α-Al2O3 (0001) (hydroxylated, bridging OH: 15.3 nm⁻²), F atom (bonded to Ta; accepting an H bond from O; one of 5 alike) of intact adsorbed TaF5, at a coverage of 0.73/nm²
functional: r2SCAN+rVV10
remark: a bond of the surface opens
fluorine–tantalum bond length: 1.89 angstrom
H···acceptor distance of the hydrogen bond accepted from O: 1.88 angstrom
z − z(top heavy atom of the adsorbate-free surface): 2.5 angstrom

uncovered (111) face of rhodium, F atom (bonded to Ta; one of 3 alike) of intact adsorbed TaF5, at a coverage of 1.01/nm²
functional: r2SCAN+rVV10
fluorine–tantalum bond length: 1.87 angstrom
z − z(top heavy atom of the adsorbate-free surface): 2.9 angstrom

bare Si(100), with buckled dimers (p(2×2)), F atom (bonded to Ta, and to Si of the surface) of intact adsorbed TaF5, coverage 0.85 per nm²
functional: r2SCAN+rVV10
remark: partly dissociated, with a bond stretched by over 18%
fluorine–tantalum bond length: 2.33 angstrom
r(F_ads–Si_surf): 1.71 angstrom
z − z(top heavy atom of the adsorbate-free surface): 1.3 angstrom